According to RPBE, an As dangling-bond centre with one As, one Ga and one In neighbour near the interface of Al<sub>2</sub>O<sub>3</sub> and As-terminated In<sub>0.5</sub>Ga<sub>0.5</sub>As(001) (1.4 Å into the In0.5Ga0.5As from interface 2, the lower As-terminated (001) face of In0.5Ga0.5As against Al2O3, total charge 0, reaction: among the atoms of As-H + HCl, a step that breaks As-H, As-H and Ga-As and forms As-As and H-H) (remark: one path at one site in one model; not checked against measurements) has an energy of the initial state with respect to a lone neutral passivated site and a free HCl molecule of 0.20 eV and an E<sub>FS</sub> relative to isolated neutral passivated site + HCl(g) of 0.92 eV. At the RPBE level, CoAl (Pm-3m) (under a constant hydrostatic pressure of 8 GPa, in tension along [111], other stresses relaxed, stress and strain counted from the hydrostatic state) (remark: not checked against measurements) shows an ideal tensile strength σ<sub>ideal</sub> at the first Cauchy stress maximum of 31.3 GPa and an engineering tensile strain at peak stress of 25 %.